Computed values

Within RPA@r²SCAN, Nb3CON (Imm2, no. 44) is found to have an enthalpy of formation of -1.21 eV per atom.
Within PET-OMAD-S (machine-learned potential), monoclinic V6C5 (C2/m, no. 12) is found to have an enthalpy of formation of -0.65 eV per atom.
Within PET-OMAD-S+D3(BJ) (machine-learned potential), KNa2SbSeS3 (Cm, no. 8) is found to have an enthalpy of formation of -0.90 eV per atom.
Within BLYP, the Zr-Cr-Ir-Pt compound Zr6Cr3IrPt2 (Cmmm, no. 65) (remark: doubtful: it includes the strain energy of another functional's geometry) is found to have an enthalpy of formation of -0.48 eV per atom.
Within DFT (r2SCAN), the Ag-Ni-Au-Sn compound AgNi2Au2Sn (Imm2, no. 44) is found to have an enthalpy of formation of 0.12 eV per atom.
Within DFT (r2SCAN), Y4S (R-3m) is found to have an enthalpy of formation of -0.88 eV per atom.
Within DFT (r2SCAN), the La-Sc-In compound LaSc2In3 (P4/mmm, no. 123) is found to have an enthalpy of formation of -0.57 eV per atom.
Ga5AlPBi5 (P3m1) was studied in DFT (PBEsol), where its enthalpy of formation equals 0.07 eV per atom.